Formula & Symmetry & System & Theory & Remark & Result \\
\hline
rutile tin(IV) oxide & #136 & Bi$_{Sn}$ center, net spin 0 μB at charge +1 and 1 μB at charge 0 & HSE06 & from an extrapolated curve; such values missed their lab check & relaxation energy in charge state 0, from the equilibrium geometry of charge state +1 0.84 eV; mean number of phonons emitted (Huang–Rhys factor) on relaxing in charge state 0 from the charge +1 geometry 14 \\
beta-gallium sesquioxide & #12 & Al$_{Ga}$-Be$_{Ga}$ pair, charge +1, spin 1, on the Ga site with 4 O at a mean 1.84 Å and the Ga site with 6 O at a mean 2.00 Å, about C1 symmetry, nucleus: Ga with 6 O at 1.91 to 2.18 Å, 2.18 Å from the atom with the most spin & r2SCAN on HSE06 geometries & the isotropic part lacks core polarization; in a test radical the isotropic part was over 25% off the all-electron value & ⁶⁹Ga isotropic hyperfine coupling -21.0 MHz; dipolar hyperfine coupling T(⁶⁹Ga) (A∥ = A$_{iso}$ + 2T) -0.18 MHz \\